Relaxed structures from a DFT study of Au on Ge's site at the 90° Shockley partial in Ge (Fd-3m)

They can include metastable forms and reference structures, such as a clean host or a free molecule. Learned potentials proposed many of the starting structures, and made any amorphous part.

The defect in the dipole's cell (AuGe575, charge -1), relaxed in r2SCAN:
576
Lattice="19.6782 -19.7375 0.0104 21.9969 19.7375 -0.0297 0 0 16.0607" pbc="T T T"
Ge 20.505 -16.856 0.012
Ge 22.786 -16.02 0.011
Ge 15.744 -13.554 0.007
Ge 22.695 -13.563 0.007
Ge 18.06 -12.732 0.009
Ge 24.974 -12.698 0.005
Ge 11.012 -10.292 0.011
Ge 18.025 -10.265 0.007
Ge 24.945 -10.258 0.001
Ge 20.345 -9.449 0.005
Ge 20.373 -6.986 0.006
Ge 15.731 -6.155 0
Ge 22.696 -6.166 0.003
Ge 29.571 -6.216 0.008
Ge 8.61 -6.146 0.007
Ge 29.593 -3.78 0.018
Ge 15.832 -3.686 0.001
Ge 22.799 -3.704 0.003
Ge 3.822 -2.88 0.019
Ge 18.204 -2.876 0.002
Ge 25.129 -2.883 -0.004
Ge 18.523 -0.424 0.009
Ge 1.123 0.414 0.031
Ge 20.86 0.416 -0.008
Ge 28.284 2.761 -0.01
Ge 7.675 2.917 -0.006
Ge 21.163 2.869 0.003
Ge 35.546 2.851 -0.009
Ge 14.36 3.02 0.016
Ge 23.516 3.692 0.005
Ge 37.845 3.717 -0.02
Ge 16.663 3.769 0.003
Ge 30.677 6.053 0.019
Ge 16.722 6.206 0.006
Ge 23.62 6.155 0
Ge 33.012 6.943 -0.014
Ge 19.028 7.009 -0.001
Ge 25.966 6.957 0.006
Ge 25.987 9.43 -0.002
Ge 12.157 9.46 -0.013
Ge 19.044 9.458 0.001
Ge 14.45 10.273 0.025
Ge 21.35 10.281 -0.007
Ge 28.319 10.253 0.008
Ge 21.308 12.74 -0.01
Ge 28.288 12.733 -0.007
Ge 16.703 13.526 -0.015
Ge 23.615 13.561 -0.012
Ge 23.515 16.022 -0.014
Ge 18.87 16.84 -0.016
Ge 31.871 -2.923 0.125
Ge 3.49 -0.415 0.081
Ge 7.948 0.448 0.07
Ge 30.714 3.537 0.106
Ge 14.414 12.71 0.061
Ge 13.924 0.643 0.274
Ge 32.325 -0.515 0.5
Ge 11.604 0.649 1.304
Ge 34.656 -0.583 1.709
Ge 11.045 3.002 1.841
Ge 12.196 -6.082 1.941
Ge 12.231 -3.577 1.873
Ge 24.349 0.394 1.942
Ge 8.717 7.068 1.937
Ge 17.046 -16.85 2.016
Ge 19.34 -16.017 2.021
Ge 19.234 -13.56 2.016
Ge 26.126 -13.528 1.998
Ge 14.535 -12.757 2.015
Ge 21.535 -12.739 2.013
Ge 14.52 -10.272 2.008
Ge 21.496 -10.285 2.01
Ge 28.376 -10.247 1.982
Ge 23.796 -9.457 2.012
Ge 30.689 -9.49 2.003
Ge 9.841 -9.438 2.022
Ge 16.853 -9.446 2.017
Ge 30.674 -7.071 2.012
Ge 16.88 -6.971 2.021
Ge 23.815 -7.013 2.011
Ge 9.843 -6.929 2.009
Ge 19.223 -6.163 2.016
Ge 26.119 -6.21 2.004
Ge 26.182 -3.773 2.005
Ge 5.028 -3.692 2.032
Ge 19.328 -3.697 2.021
Ge 28.485 -3.029 2.042
Ge 35.165 -2.966 1.997
Ge 21.675 -2.874 2.01
Ge 7.351 -2.829 2.041
Ge 14.676 -2.815 1.986
Ge 28.915 -0.645 2.003
Ge 21.974 -0.421 1.992
Ge 17.492 0.426 2.038
Ge 39.35 0.421 1.983
Ge 24.683 2.847 1.996
Ge 4.266 2.885 2.012
Ge 17.724 2.883 2.015
Ge 27.09 3.613 1.996
Ge 34.26 3.622 1.991
Ge 20.048 3.705 2.01
Ge 6.51 3.767 1.978
Ge 13.274 3.899 1.996
Ge 27.15 6.102 1.997
Ge 34.206 6.112 1.988
Ge 20.15 6.163 2.006
Ge 13.3 6.304 2.01
Ge 29.512 6.905 2.034
Ge 15.608 7.043 2.013
Ge 22.472 6.99 2.004
Ge 29.513 9.413 2.009
Ge 15.606 9.472 2.023
Ge 22.5 9.453 2.002
Ge 17.898 10.29 2.006
Ge 24.824 10.272 2
Ge 17.852 12.735 2.003
Ge 24.793 12.74 1.998
Ge 20.142 13.56 1.997
Ge 27.113 13.576 2
Ge 20.035 16.011 1.988
Ge 22.318 16.846 1.989
Ge 22.002 19.309 1.998
Ge 32.941 -6.22 2.094
Ge 15.178 -0.384 2.084
Ge 4.667 0.433 2.086
Ge 31.944 2.666 2.118
Ge 32.889 -3.78 2.164
Ge 7.081 -0.357 2.195
Au 31.149 0.324 2.463
Ge 11.741 -0.357 3.607
Ge 35.709 0.365 3.807
Ge 11.127 -2.765 3.908
Ge 38.137 -0.43 3.924
Ge 27.719 0.314 3.923
Ge 9.889 3.855 3.861
Ge 9.875 6.278 3.92
Ge 20.514 -16.852 4.028
Ge 22.792 -16.012 4.03
Ge 15.735 -13.578 4.019
Ge 22.692 -13.561 4.022
Ge 18.052 -12.748 4.023
Ge 24.979 -12.73 4.016
Ge 11.01 -10.302 4.026
Ge 18.023 -10.281 4.02
Ge 24.939 -10.287 4.015
Ge 20.343 -9.461 4.019
Ge 27.232 -9.466 4
Ge 13.337 -9.423 4.007
Ge 20.373 -6.999 4.019
Ge 27.234 -7.039 4.014
Ge 13.35 -6.92 3.985
Ge 29.547 -6.304 4.026
Ge 22.691 -6.172 4.017
Ge 8.68 -6.058 4.028
Ge 15.712 -6.127 4.026
Ge 29.566 -3.901 4.042
Ge 22.794 -3.714 4.015
Ge 36.298 -3.744 4.024
Ge 15.786 -3.646 4.034
Ge 8.666 -3.536 4.021
Ge 3.792 -2.89 4.027
Ge 18.181 -2.861 4.029
Ge 25.113 -2.894 4.011
Ge 3.469 -0.425 4.033
Ge 25.377 -0.439 3.977
Ge 1.14 0.422 4.006
Ge 20.875 0.415 4.032
Ge 28.23 2.757 4.018
Ge 35.506 2.844 3.978
Ge 14.297 2.909 3.98
Ge 21.175 2.869 4.013
Ge 7.624 3.015 4.013
Ge 16.609 3.715 4.017
Ge 23.529 3.689 3.999
Ge 37.824 3.689 3.993
Ge 16.7 6.17 4.018
Ge 23.632 6.158 4.003
Ge 33.004 6.929 4.004
Ge 19.011 6.986 4.011
Ge 25.981 6.964 3.997
Ge 12.162 7.073 4.014
Ge 19.033 9.439 4.007
Ge 26.007 9.447 4.001
Ge 12.151 9.492 4.021
Ge 14.457 10.268 4.032
Ge 21.339 10.27 4.009
Ge 28.345 10.286 4.007
Ge 21.299 12.728 4.004
Ge 28.336 12.785 4.001
Ge 16.7 13.546 4.014
Ge 23.603 13.55 4.001
Ge 23.494 16.008 3.995
Ge 18.875 16.857 3.989
Ge 18.501 -0.408 4.086
Ge 14.035 0.447 4.063
Ge 30.688 3.519 4.081
Ge 30.663 6.043 4.067
Ge 14.427 12.695 4.059
Ge 31.756 -2.896 4.2
Ge 8.05 0.626 4.298
Ge 31.104 -0.538 4.809
Ge 10.36 0.64 5.342
Ge 28.848 -0.671 5.837
Ge 34.851 -0.44 5.943
Ge 39.332 0.408 5.931
Ge 10.925 2.981 5.869
Ge 17.026 -16.862 6.032
Ge 19.326 -16.03 6.036
Ge 19.226 -13.57 6.033
Ge 26.125 -13.513 6.038
Ge 14.554 -12.739 6.025
Ge 21.529 -12.746 6.032
Ge 14.528 -10.261 6.012
Ge 21.489 -10.29 6.03
Ge 28.385 -10.262 6.001
Ge 23.791 -9.466 6.023
Ge 30.685 -9.466 6.039
Ge 9.837 -9.445 6.033
Ge 16.86 -9.445 6.024
Ge 16.888 -6.976 6.022
Ge 23.805 -7.021 6.026
Ge 9.841 -6.94 6.033
Ge 19.229 -6.167 6.025
Ge 26.107 -6.219 6.021
Ge 12.189 -6.09 6.008
Ge 26.157 -3.789 6.027
Ge 5.01 -3.714 6.023
Ge 19.337 -3.705 6.024
Ge 12.217 -3.587 5.984
Ge 28.452 -3.05 6.023
Ge 21.683 -2.876 6.023
Ge 35.148 -2.907 6.023
Ge 7.312 -2.825 6.016
Ge 21.988 -0.424 6.03
Ge 24.326 0.411 6.002
Ge 4.272 2.897 6.026
Ge 17.71 2.876 6.027
Ge 24.658 2.863 6.013
Ge 13.236 3.743 5.997
Ge 20.044 3.697 6.017
Ge 27.044 3.653 5.993
Ge 34.314 3.668 6.019
Ge 6.522 3.79 6.041
Ge 27.127 6.131 6.012
Ge 34.233 6.143 6.008
Ge 13.27 6.189 6.005
Ge 20.147 6.16 6.017
Ge 29.48 6.948 6.035
Ge 8.734 7.044 5.956
Ge 15.574 6.999 6.024
Ge 22.475 6.978 6.012
Ge 15.588 9.443 6.036
Ge 22.5 9.442 6.012
Ge 29.5 9.44 6.023
Ge 17.891 10.257 6.014
Ge 24.824 10.257 6.01
Ge 17.856 12.702 6.005
Ge 24.786 12.726 6.005
Ge 20.139 13.559 6.008
Ge 27.104 13.557 6.006
Ge 20.04 16.018 5.999
Ge 22.326 16.849 6.002
Ge 22.025 19.317 5.975
Ge 30.678 -7.048 6.05
Ge 32.967 -6.246 6.081
Ge 32.924 -3.82 6.122
Ge 14.63 -2.813 6.067
Ge 6.802 -0.386 6.125
Ge 4.499 0.429 6.063
Ge 17.322 0.431 6.095
Ge 31.998 2.79 6.13
Ge 14.895 -0.345 6.202
Ge 32.576 0.377 6.484
Ge 10.227 -0.39 7.62
Ge 10.846 -2.803 7.915
Ge 27.888 0.338 7.888
Ge 36.022 0.377 7.912
Ge 9.892 3.84 7.911
Ge 20.51 -16.856 8.043
Ge 22.79 -16.019 8.042
Ge 15.736 -13.565 8.038
Ge 22.698 -13.561 8.038
Ge 18.054 -12.738 8.041
Ge 24.976 -12.695 8.037
Ge 11.006 -10.3 8.043
Ge 18.02 -10.27 8.038
Ge 24.948 -10.253 8.033
Ge 13.342 -9.455 8.022
Ge 20.342 -9.451 8.037
Ge 27.249 -9.436 8.009
Ge 13.374 -6.966 7.999
Ge 20.37 -6.988 8.038
Ge 27.266 -6.996 8.026
Ge 15.728 -6.159 8.031
Ge 22.693 -6.166 8.035
Ge 8.608 -6.145 8.037
Ge 36.309 -3.788 8.001
Ge 8.522 -3.669 8.026
Ge 15.83 -3.688 8.032
Ge 22.793 -3.704 8.038
Ge 3.821 -2.882 8.046
Ge 18.202 -2.877 8.032
Ge 25.122 -2.882 8.03
Ge 18.524 -0.424 8.039
Ge 25.484 -0.434 7.975
Ge 38.329 -0.433 7.979
Ge 20.861 0.416 8.019
Ge 28.209 2.803 7.99
Ge 35.525 2.819 8.024
Ge 7.675 2.916 8.024
Ge 21.163 2.869 8.029
Ge 14.363 3.019 8.045
Ge 23.516 3.693 8.023
Ge 37.827 3.705 8.022
Ge 16.665 3.769 8.032
Ge 30.648 6.082 8.038
Ge 16.723 6.208 8.032
Ge 23.618 6.156 8.025
Ge 9.868 6.261 7.965
Ge 32.998 6.931 8.014
Ge 12.167 7.035 8.008
Ge 19.03 7.009 8.026
Ge 25.964 6.957 8.023
Ge 25.986 9.43 8.023
Ge 12.16 9.454 8.017
Ge 19.045 9.459 8.026
Ge 14.456 10.263 8.047
Ge 21.351 10.279 8.02
Ge 28.317 10.255 8.033
Ge 21.308 12.738 8.015
Ge 28.286 12.734 8.022
Ge 16.714 13.514 8.01
Ge 23.616 13.558 8.015
Ge 23.514 16.02 8.011
Ge 18.884 16.837 8.009
Ge 29.575 -6.196 8.051
Ge 29.606 -3.752 8.06
Ge 3.491 -0.417 8.106
Ge 1.126 0.413 8.052
Ge 7.947 0.447 8.101
Ge 30.626 3.58 8.055
Ge 14.426 12.697 8.077
Ge 31.914 -2.971 8.179
Ge 13.926 0.642 8.304
Ge 32.494 -0.637 8.742
Ge 11.605 0.649 9.333
Ge 34.8 -0.627 9.766
Ge 12.23 -3.577 9.904
Ge 11.046 3.001 9.87
Ge 17.052 -16.852 10.045
Ge 19.345 -16.015 10.05
Ge 19.238 -13.557 10.045
Ge 26.127 -13.53 10.028
Ge 14.505 -12.797 10.044
Ge 21.54 -12.732 10.043
Ge 14.5 -10.299 10.038
Ge 21.503 -10.275 10.04
Ge 28.377 -10.252 10.012
Ge 16.838 -9.464 10.048
Ge 30.691 -9.499 10.032
Ge 23.805 -9.441 10.042
Ge 30.681 -7.081 10.039
Ge 23.83 -6.99 10.041
Ge 9.84 -6.928 10.04
Ge 19.215 -6.17 10.048
Ge 26.14 -6.173 10.033
Ge 12.194 -6.082 9.971
Ge 26.226 -3.72 10.037
Ge 35.217 -3.02 10.037
Ge 21.666 -2.876 10.043
Ge 14.675 -2.814 10.017
Ge 28.784 -0.459 9.999
Ge 21.957 -0.42 10.03
Ge 24.324 0.404 9.984
Ge 39.375 0.421 10.003
Ge 4.268 2.884 10.042
Ge 17.726 2.885 10.045
Ge 24.663 2.856 10.028
Ge 34.174 3.525 10.022
Ge 27.06 3.637 10.025
Ge 20.053 3.705 10.042
Ge 6.512 3.766 10.009
Ge 13.276 3.897 10.026
Ge 34.16 6.049 10.018
Ge 27.133 6.119 10.029
Ge 20.151 6.164 10.036
Ge 13.303 6.301 10.039
Ge 15.611 7.04 10.042
Ge 22.475 6.987 10.035
Ge 8.718 7.064 9.967
Ge 29.506 9.425 10.041
Ge 22.5 9.451 10.033
Ge 17.903 10.284 10.036
Ge 24.825 10.267 10.031
Ge 17.859 12.728 10.032
Ge 24.791 12.737 10.028
Ge 20.148 13.555 10.027
Ge 27.111 13.574 10.031
Ge 20.043 16.006 10.016
Ge 22.323 16.844 10.018
Ge 22.019 19.308 10.023
Ge 9.837 -9.438 10.052
Ge 16.871 -6.984 10.051
Ge 32.967 -6.279 10.127
Ge 5.025 -3.693 10.062
Ge 19.319 -3.702 10.053
Ge 28.539 -2.921 10.073
Ge 7.348 -2.829 10.071
Ge 15.18 -0.384 10.115
Ge 4.662 0.431 10.116
Ge 17.495 0.427 10.07
Ge 31.707 2.761 10.134
Ge 29.494 6.922 10.062
Ge 15.61 9.468 10.052
Ge 32.949 -3.857 10.18
Ge 7.078 -0.358 10.225
Ge 31.074 0.355 10.429
Ge 11.74 -0.357 11.637
Ge 35.798 0.361 11.841
Ge 11.126 -2.764 11.938
Ge 9.89 3.852 11.891
Ge 15.733 -13.58 12.046
Ge 18.052 -12.748 12.05
Ge 24.98 -12.731 12.045
Ge 18.023 -10.282 12.049
Ge 24.939 -10.287 12.044
Ge 20.343 -9.46 12.048
Ge 27.231 -9.469 12.027
Ge 13.334 -9.428 12.036
Ge 20.374 -6.997 12.048
Ge 27.23 -7.043 12.039
Ge 13.348 -6.923 12.013
Ge 29.54 -6.313 12.041
Ge 22.693 -6.167 12.047
Ge 22.795 -3.709 12.044
Ge 25.117 -2.887 12.04
Ge 25.351 -0.429 12.025
Ge 38.194 -0.433 11.956
Ge 1.139 0.421 12.041
Ge 27.671 0.369 11.992
Ge 35.499 2.83 12.001
Ge 14.298 2.909 12.011
Ge 7.624 3.014 12.043
Ge 16.611 3.716 12.048
Ge 23.532 3.691 12.045
Ge 37.818 3.689 12.012
Ge 23.63 6.159 12.041
Ge 9.876 6.274 11.95
Ge 33.001 6.925 12.036
Ge 19.012 6.986 12.043
Ge 25.98 6.963 12.043
Ge 12.164 7.068 12.043
Ge 19.034 9.439 12.041
Ge 26.005 9.446 12.038
Ge 12.155 9.485 12.049
Ge 21.34 10.268 12.042
Ge 28.343 10.286 12.045
Ge 21.299 12.727 12.038
Ge 28.334 12.785 12.035
Ge 23.604 13.548 12.034
Ge 23.493 16.007 12.028
Ge 18.894 16.848 12.025
Ge 20.518 -16.852 12.056
Ge 22.795 -16.012 12.058
Ge 22.693 -13.561 12.051
Ge 11.006 -10.303 12.054
Ge 8.678 -6.057 12.059
Ge 15.71 -6.129 12.056
Ge 29.56 -3.909 12.055
Ge 36.326 -3.771 12.071
Ge 15.784 -3.647 12.064
Ge 8.664 -3.535 12.051
Ge 3.791 -2.891 12.06
Ge 18.177 -2.861 12.061
Ge 3.468 -0.426 12.067
Ge 18.499 -0.407 12.121
Ge 14.035 0.447 12.093
Ge 20.873 0.416 12.075
Ge 28.174 2.804 12.072
Ge 21.176 2.871 12.05
Ge 30.646 6.084 12.103
Ge 16.7 6.171 12.05
Ge 14.465 10.25 12.069
Ge 14.444 12.672 12.103
Ge 16.715 13.525 12.053
Ge 31.789 -3.01 12.195
Ge 30.614 3.585 12.168
Ge 8.048 0.624 12.329
Ge 31.215 -0.659 12.702
Ge 10.359 0.639 13.372
Ge 28.926 -0.657 13.805
Ge 34.917 -0.441 13.949
Ge 10.924 2.981 13.9
Ge 14.53 -10.258 14.041
Ge 28.385 -10.263 14.028
Ge 26.116 -6.209 14.046
Ge 12.189 -6.09 14.038
Ge 26.172 -3.774 14.05
Ge 12.216 -3.587 14.014
Ge 28.475 -3.036 14.037
Ge 35.149 -2.914 14.047
Ge 7.312 -2.825 14.048
Ge 39.336 0.41 13.981
Ge 13.235 3.743 14.028
Ge 34.325 3.677 14.043
Ge 13.269 6.189 14.037
Ge 34.239 6.15 14.039
Ge 8.734 7.043 13.985
Ge 22.474 6.979 14.049
Ge 22.499 9.443 14.047
Ge 24.823 10.258 14.046
Ge 24.786 12.727 14.039
Ge 20.14 13.558 14.044
Ge 27.104 13.557 14.04
Ge 20.043 16.017 14.042
Ge 22.328 16.849 14.039
Ge 22.026 19.317 14.017
Ge 17.028 -16.86 14.054
Ge 19.328 -16.028 14.06
Ge 19.228 -13.567 14.061
Ge 26.124 -13.514 14.067
Ge 14.56 -12.735 14.052
Ge 21.531 -12.744 14.06
Ge 21.492 -10.286 14.058
Ge 23.795 -9.461 14.051
Ge 30.686 -9.469 14.062
Ge 9.838 -9.444 14.064
Ge 16.862 -9.443 14.053
Ge 30.678 -7.052 14.069
Ge 16.89 -6.975 14.051
Ge 23.812 -7.014 14.054
Ge 9.84 -6.939 14.061
Ge 32.97 -6.255 14.113
Ge 19.23 -6.165 14.054
Ge 5.01 -3.714 14.056
Ge 19.338 -3.703 14.053
Ge 21.684 -2.875 14.053
Ge 14.629 -2.813 14.098
Ge 21.995 -0.423 14.072
Ge 4.497 0.429 14.097
Ge 17.319 0.432 14.128
Ge 24.339 0.409 14.066
Ge 31.999 2.825 14.145
Ge 4.271 2.897 14.056
Ge 17.709 2.877 14.06
Ge 24.663 2.862 14.065
Ge 27.052 3.65 14.087
Ge 20.044 3.698 14.053
Ge 6.522 3.789 14.071
Ge 27.13 6.128 14.063
Ge 20.147 6.161 14.051
Ge 29.482 6.945 14.094
Ge 15.574 6.997 14.06
Ge 15.589 9.44 14.078
Ge 29.502 9.439 14.062
Ge 17.892 10.254 14.052
Ge 17.858 12.698 14.051
Ge 32.925 -3.831 14.17
Ge 6.8 -0.386 14.158
Ge 14.893 -0.345 14.233
Ge 32.643 0.418 14.314
Ge 10.227 -0.39 15.651
Ge 10.847 -2.803 15.946
Ge 9.891 3.842 15.941
Ge 27.246 -9.441 16.036
Ge 13.377 -6.962 16.028
Ge 36.288 -3.773 16.045
Ge 25.558 -0.443 16.01
Ge 38.302 -0.431 16.022
Ge 28.024 0.279 15.963
Ge 35.988 0.395 15.968
Ge 9.867 6.264 15.995
Ge 12.165 7.039 16.039
Ge 13.349 -9.449 16.052
Ge 27.26 -7.004 16.052
Ge 8.524 -3.67 16.057
